* GdSF (space group P4/nmm): PBEsol+U largest local spin magnetic moment μ_spin 6.863 μ_B
* Nb5Fe (space group P4/mmm): r2SCAN density of states N(E) averaged over approximately EF ± 0.4 eV 1.001 states/eV per atom, near-EF spin polarization 7.13 %, largest local spin magnetic moment μ_spin 2.054 μ_B
* LiTiRuAs (space group F-43m): PET-OMat-S+D3(BJ) (machine-learned potential) (remark: without LO-TO splitting) top zone-centre optical mode 436 cm-1
* alpha-BaHfP2O8: PBEsol lowest zone-centre optic mode frequency (negative when imaginary) 27.89 cm-1, mean electronic dielectric constant ε∞ 3.036, long-wavelength index of refraction (isotropic average) 1.742
* CaAuZn2Pb (space group I4mm): rMS-RPBEl formation enthalpy -0.34 eV atom⁻¹
* Ca3Ga2O6 (space group I4/mmm): LDA calculated lowest direct bandgap 2.568 eV
* BaSr3Pt2I2 (space group Pm): HSE06 density of states N(E) averaged over approximately EF ± 0.4 eV 0.349 states/eV per atom, mixing energy relative to Sr2PtI and Ba2PtI in the P21/m structure 16.33 meV per atom
* B2NP (space group Pmn21): PBEsol+D3(BJ) mean atomic volume 8.5 A^3/atom
* wurtzite MgSe (space group P63mc): r2SCAN lattice constant a 4.216 Å, c-axis length 6.805 Å, ρ 3.274 g cm⁻³, average nearest-neighbour interatomic distance 2.570 Å, shortest Se–X distance (X in the first shell) 2.570 Å, longest Se bond length in the first coordination shell 2.577 Å [measured: a = 4.145, c = 6.723 Å (hexagonal); MgSe (cubic): density 4.2 g/cm³]
* CaZnOS (space group P63mc), -1.5% [11-20] uniaxial strain: PBEsol lowest zone-centre optic mode frequency (negative when imaginary) 67.67 cm-1, mean electronic dielectric constant ε∞ 4.936, long-wavelength index of refraction (isotropic average) 2.222
* CaMg2N2 (space group P-3m1), -2.25% uniaxial strain along [0001]: BLYP mean atomic volume 13.4 A^3/atom
* Nb3Ru (space group Fm-3m), under 10 GPa: r2SCAN lowest zone-centre optic mode frequency (negative when imaginary) 211.6 cm-1
* ScSb3Se2Te4 (space group Pm): r2SCAN+D3(BJ) lattice constant a 7.310 Å, b-axis length 4.127 Å, c-axis length 10.44 Å, ρ 5.855 g cm⁻³, average nearest-neighbour interatomic distance 2.813 Å, ∠(a, c) of the conventional cell 103.8 degrees
* AlAsSe3 (space group C2/m): MACE-MPA-0+D3(BJ) (machine-learned potential) formation enthalpy -0.43 eV atom⁻¹
* Cs2Sn2Te5S (space group P1): PET-OMat-S (machine-learned potential) formation enthalpy -0.53 eV atom⁻¹
* Ru2RhPt (space group P2/m): HSE06 (remark: doubtful: it includes the strain energy of another functional's geometry) formation enthalpy 0.09 eV atom⁻¹
* GaMoO4F (space group P4/nmm), under 4 GPa: HSE06 calculated bandgap 4.67 eV
* InAl4P3As2 (space group Imm2): GFN1-xTB (tight binding) Debye temperature from elastic constants 347.4 K
* VCoSi (space group F-43m), (001) in-plane biaxial strain of +0.8%: TASK calculated bandgap 0.85 eV
* In3Al2P4Sb (space group R3m), (0001) in-plane biaxial strain of +3%: PET-OMAD-S (machine-learned potential) mean atomic volume 25.9 A^3/atom
* In2Ga2BAs5 (space group I-4m2): GFN1-xTB (tight binding) lowest zone-centre optic mode frequency (negative when imaginary) -31.64 cm-1
* AuAlO2 (space group Pna21): PBEsol transverse acoustic velocity vT in polycrystalline form 2.131 km s⁻¹, Debye temperature from elastic constants 282.9 K
* KGeO6I (space group P312): MS0 mean atomic volume 14.9 A^3/atom
* SnGe2Si5 (space group P-42m), +2% [001] uniaxial strain: SG4 strain energy 2.474 meV per atom, uniaxial stress (+ tensile, − compressive) 1.911 GPa